Simulation summary

Compound & Space group & Case & Functional & Remark & Result \\
\hline
Bi1 Cs4 Sb3 & P$\bar{1}$ & - & r2SCAN & - & formation energy -0.6 eV/atom \\
ZnAl2SnN4 & I-4 & - & HSE06 with spin-orbit coupling where it matters, averaged at 300 K, over all directions & - & average effective mass of holes with the HSE06 hybrid functional 1.25 mₑ \\
MgZnSi2P4 & Pc & - & an optimally tuned hybrid (PBE-based, with a spin-orbit correction) & - & computed E$_{g}$^dir − E$_{g}$ (optimally tuned hybrid) 0.03 eV \\
RbTaS2 & P63/mmc & - & HSE06 & - & computed min. direct gap 1.56 eV \\
La4In3 & R-3 & - & PBEsol & - & modulus of rigidity 18 GPa; Young modulus 48 GPa \\
Mo1 Te16 W7 & P$\bar{6}$m2 & - & HSE06 & - & formation energy -0.2 eV/atom \\
Ag1 Cu1 Si1 Te4 Zn1 & I$\bar{4}$ & temperature: 900, bands: hse06, carriers: holes, doping: 19 & strained cells' stresses (r²SCAN+rVV10) & - & longitudinal elastic constant c$_{l}$ (input to AMSET) 85 GPa \\
Co1 Na2 O8 Rb1 V2 & P$\bar{3}$m1 & - & r²SCAN+rVV10 & - & crystal density 3.95 g/cm³; E$_{compound}$ − E$_{competing}$ phases 48 meV/atom; E$_{coh}$ 5.15 eV/atom \\
Ti3GeO8 & P-4m2 & - & r²SCAN+U & - & V/N 11 Å^3/atom \\
Cu1 O3 Rb3 & P2$_{1}$/c & - & r²SCAN+U & - & V/N 19 Å^3/atom \\
B2 Be1 Re2 & P4/mbm & - & r2SCAN & - & bulk modulus 343 GPa \\
In4 P1 Sb3 & Pmm2 & - & r²SCAN+rVV10 & - & formation energy -0.2 eV/atom \\
Ba2 Cu1 O6 U1 & I4/m & - & r²SCAN+U & - & formation energy -2.9 eV/atom \\
Co1 Fe1 Si2 (101) surface & P2$_{1}$/m & - & r2SCAN & - & workfunction 5.0 eV \\
MnTiSiO5 & C2/c & - & r²SCAN+U & without LO-TO splitting & highest optical phonon frequency at Γ 996 cm^-1 \\
O6 Pb2 Sn1 & P4$_{2}$/mnm & temperature: 300, grain: 50 & Boltzmann equation in PET-MAD, on a structure that the potential relaxed and DFT didn't & - & average lattice thermal conductivity at room temperature for a grain size of 50 nm (BTE, machine-learning potential) 6.97 W/(m K) \\
Bi2 Sb1 Te1 & R$\bar{3}$m & - & G₀W₀@r²SCAN & - & excited-electron lifetime at 2 eV from one-shot GW 6.1 fs; electron IMFP at 2 eV (G0W0) 7.8 nm; electron IMFP at 5 eV (G0W0) 2.5 nm; quasihole lifetime at 2 eV from one-shot GW 10.0 fs; inelastic scattering length of holes at 2 eV in the G0W0 approximation 12.0 nm \\
YScO2S & P3m1 & - & r2SCAN & - & crystal density 4.38 g/cm³; E$_{compound}$ − E$_{competing}$ phases 41 meV/atom; E$_{coh}$ 6.74 eV/atom \\
Ag4 Be1 Mg1 Se8 Si2 & P$\bar{4}$ & - & HSE06 & - & computed band gap 2.3 eV \\
La1 Na6 Sb3 & R$\bar{3}$m & temperature: 900, bands: hse06, carriers: electrons, doping: 19 & strained cells' stresses (r²SCAN) & - & longitudinal elastic constant c$_{l}$ (input to AMSET) 57 GPa \\
Fe1 Li1 O6 Ti2 & R3 & - & r²SCAN+U & - & crystal density 4.20 g/cm³; E$_{compound}$ − E$_{competing}$ phases 27 meV/atom \\
Mn1 Ni9 O24 Ti6 & R3 & - & r²SCANh & the magnetic order is undecided & largest site-resolved magnetic moment 2.47 Bohr magnetons; saturation magnetisation μ_0M_s 0.27 T; energy change from FM to the most stable non-FM ordering -20 meV per magnetic atom \\
Ga2 Li2 Nb2 O9 & P$\bar{3}$c1 & - & HSE06 & - & net spin moment 0.0 μB/atom \\
copper molybdate & P2$_{1}$/c & temperature: 300 & Boltzmann equation in r²SCAN+U & - & r2SCAN+U average phonon linewidth-to-frequency ratio at room temperature 5.8 %; relative coherence contribution to the lattice thermal conductivity at room temperature (r2SCAN+U) 48 % \\